First-principles data

[r2SCAN] Ir₃MgSi₇ (space group R-3c), 193Ir Mössbauer spectrum: quadrupole splitting ΔEQ of Ir = 0.62 mm/s, zz component of the Ir electric-field-gradient tensor in its principal axis system = 4.02 ×10²¹ V/m², Ir-site field-gradient asymmetry parameter = 0.11
[r2SCAN] Sc5AuZn4 (space group P4/mmm), 197Au Mössbauer spectrum: quadrupole splitting ΔEQ of Au = -1.10 mm/s, zz component of the Au electric-field-gradient tensor in its principal axis system = -10.4 ×10²¹ V/m², Au-site field-gradient asymmetry parameter = 0.00
[r2SCAN] ZnAuAg₂Ca₄ (space group R-3m), 197Au Mössbauer spectrum: quadrupole splitting ΔEQ of Au = 0.19 mm/s, zz component of the Au electric-field-gradient tensor in its principal axis system = 1.80 ×10²¹ V/m², Au-site field-gradient asymmetry parameter = 0.00
[r2SCAN] Al₂AuMgLa (space group Imm2), 197Au Mössbauer spectrum: quadrupole splitting ΔEQ of Au = 1.42 mm/s, zz component of the Au electric-field-gradient tensor in its principal axis system = 12.5 ×10²¹ V/m², Au-site field-gradient asymmetry parameter = 0.66
[r2SCAN] CsKAuF6 (space group Cm), 197Au Mössbauer spectrum: quadrupole splitting ΔEQ of Au = -2.67 mm/s, zz component of the Au electric-field-gradient tensor in its principal axis system = -25.2 ×10²¹ V/m², Au-site field-gradient asymmetry parameter = 0.08
[r2SCAN+rVV10] Bi₅AuBa₈ (space group I-4), 197Au Mössbauer spectrum: quadrupole splitting ΔEQ of Au = -0.15 mm/s, zz component of the Au electric-field-gradient tensor in its principal axis system = -1.45 ×10²¹ V/m², Au-site field-gradient asymmetry parameter = 0.00
[r2SCAN] Ga₅Au₂Sr (space group C2/m), 197Au Mössbauer spectrum: quadrupole splitting ΔEQ of Au = 1.16 mm/s, zz component of the Au electric-field-gradient tensor in its principal axis system = 10.9 ×10²¹ V/m², Au-site field-gradient asymmetry parameter = 0.26
[r2SCAN] SrIrTeO6 (space group P-31c), 193Ir Mössbauer spectrum: quadrupole splitting ΔEQ of Ir = -4.85 mm/s, zz component of the Ir electric-field-gradient tensor in its principal axis system = -31.0 ×10²¹ V/m², Ir-site field-gradient asymmetry parameter = 0.31
[r2SCAN] LaIr3Si7 (space group R-3c), 193Ir Mössbauer spectrum: quadrupole splitting ΔEQ of Ir = -2.32 mm/s, zz component of the Ir electric-field-gradient tensor in its principal axis system = -13.9 ×10²¹ V/m², Ir-site field-gradient asymmetry parameter = 0.71
[r2SCAN+rVV10] AuRb₂I (space group R-3m), 197Au Mössbauer spectrum: quadrupole splitting ΔEQ of Au = -0.14 mm/s, zz component of the Au electric-field-gradient tensor in its principal axis system = -1.32 ×10²¹ V/m², Au-site field-gradient asymmetry parameter = 0.00
[r2SCAN] Au₂Ag₃Mg (space group Cmmm), 197Au Mössbauer spectrum: quadrupole splitting ΔEQ of Au = -0.49 mm/s, zz component of the Au electric-field-gradient tensor in its principal axis system = -4.43 ×10²¹ V/m², Au-site field-gradient asymmetry parameter = 0.49
[r2SCAN] Ir₃RuNi₃ (space group P6₃/m), 193Ir Mössbauer spectrum: quadrupole splitting ΔEQ of Ir = 0.33 mm/s, zz component of the Ir electric-field-gradient tensor in its principal axis system = 1.89 ×10²¹ V/m², Ir-site field-gradient asymmetry parameter = 0.87